Computed values

r2SCAN gives Sr2Cu3O5 (Immm, No. 71) (-2.25% biaxial strain in the (001) plane) a volume per atom of 12.1 Å3/atom. PBEsol gives Cd7MgS6Se2 (P3m1, No. 156) a directionally averaged hole effective mass (harmonic mean) of 0.404 m0.